compound, space group, theory, heat of formation [eV/atom]
Ag₂SbOF₅, No. 44, hybrid DFT (HSE06), -1.69